Simulation summary

clean (111) surface of copper, reaction BuNH2 → C4H10N* + H* (by C-H scission; BuNH2 = butylamine), at a gas pressure of 10 Pa, in a 0.88 nm² simulation cell by transition-state theory on r2SCAN+rVV10 (remark: this method missed its lab check on sticking probabilities; the product is barely a minimum) -> log10 of the reverse rate constant in s⁻¹ (250 °C) 12.5
amorphous Al2O3 with 7.2 OH per nm², reaction O-H* + HfCl4 → O-HfCl3* + HCl, 1.11 nm² cell, gas at 10 Pa by transition-state theory on HSE06-D3(BJ)//r2SCAN+rVV10 (remark: r2SCAN+rVV10 missed its lab check on sticking probabilities; one patch of a glass that a learned potential made; other bonds change too; the saddle may be that of another motion; the slab has a lower form) -> log10 of the reverse rate constant in s⁻¹ (250 °C) 12.5, log10 of the reaction probability per collision (250 °C) 0.0
clean (0001) surface of ruthenium, reaction Hf(NO3)4 → HfN4O12* (with its ring open) at a full inhibitor layer of acetylacetone (enol) (bound by Hacac → C5H7O2* + ½ H2; 2.5 per nm²), at a gas pressure of 10 Pa, in a 1.57 nm² simulation cell by transition-state theory on r2SCAN+rVV10 (remark: not checked against measurements; from a constrained structure, not a true saddle; the inhibitors move aside, over an unknown barrier; the rate leaves out the wait in a deeper state, so may be far too fast; the top may be a constrained point on the way into the layer; with estimated vibrations) -> log10 of the reverse rate constant in s⁻¹ (250 °C) -20.3, log10 of the reaction probability per collision (250 °C) -3.6
amorphous HfO2 with 6.7 OH per 100 Å² of surface, reaction [C2H5S]* + Hf(NMe2)4 → NMe2* + [C2H5S]Hf(NMe2)3 (Hf(NMe2)4 = tetrakis(dimethylamido)hafnium) at a full inhibitor layer of ethanethiol (bound by EtSH + OH* → C2H5S* + H2O; 3.3 per nm²), at a gas pressure of 10 Pa, in a 1.19 nm² simulation cell by transition-state theory on HSE06-D3(BJ)//r2SCAN+rVV10 (remark: not checked against measurements; from a constrained structure, not a true saddle; in the adsorbed product the ligand only bridges to the surface; one patch of a glass that a learned potential made; the products lie above the transition state; with estimated vibrations) -> log10 of the reverse rate constant in s⁻¹ (250 °C) 7.5
AlN(0001), with NH2 on three in four of the top Al atoms and NH3 on the rest, reaction N-H* + Hf(MeCp)2Me2 → N-Hf(MeCp)2Me* + CH4 (with that N pulled off the surface in the product's settled form, so that the unit has no bond to the surface; Hf(MeCp)2Me2 = dimethylbis(methylcyclopentadienyl)hafnium), 1.00 nm² cell, gas at 10 Pa by transition-state theory on rev-vdW-DF2//r2SCAN+rVV10 (remark: this method missed its lab check on sticking probabilities; a product has no bond to the surface, and might desorb; the polar slab has an unscreened field; the saddle covers only part of the step) -> log10 of the reverse rate constant in s⁻¹ (250 °C) -3.1
clean C54-TiSi2(001) surface, reaction Hf(NMe2)4 → C8H23HfN4* + H* (by C-H scission; Hf(NMe2)4 = tetrakis(dimethylamido)hafnium) at a full inhibitor layer of butanal (bound by butanal → C4H7O* + H*; 3.8 per nm²), less one molecule per cell,, at a gas pressure of 10 Pa, in a 1.57 nm² simulation cell by transition-state theory on r2SCAN+rVV10 (remark: not checked against measurements; a product has no bond to the surface, and might desorb; the inhibitors move aside, over an unknown barrier; the slab has a lower form; with estimated vibrations) -> log10 of the reverse rate constant in s⁻¹ (250 °C) 10.5
clean TiN(100) surface, reaction [CO2]H* + RuO4 → [CO2]ORuO2(OH)* at a full inhibitor layer of HCOOH (bound by HCOOH → CHO2* + ½ H2; 5.6 per nm²), at a gas pressure of 10 Pa, in a 1.78 nm² simulation cell by transition-state theory on r2SCAN+rVV10 (remark: not checked against measurements; its electronic state is in doubt; with estimated vibrations) -> log10 of the reverse rate constant in s⁻¹ (250 °C) -5.9, log10 of the reaction probability per collision (250 °C) -0.2
non-crystalline Si3N4 with 4.3 surface NH2 and 4.3 surface NH per square nanometer, reaction N-H* + Mo(NMe2)4 → N-Mo(NMe2)3* + HNMe2 (Mo(NMe2)4 = tetrakis(dimethylamido)molybdenum) at a full inhibitor layer of acetic acid (bound by AcOH + NH2* → C2H3O2* + NH3; 4.3 per nm²), at a gas pressure of 10 Pa, in a 1.16 nm² simulation cell by transition-state theory on HSE06-D3(BJ)//r2SCAN+rVV10 (remark: not checked against measurements; its edge-sharing tetrahedra may be unusually reactive; its electronic state is in doubt; one patch of a glass that a learned potential made; the slab has a lower form; with estimated vibrations) -> log10 of the reverse rate constant in s⁻¹ (250 °C) 8.8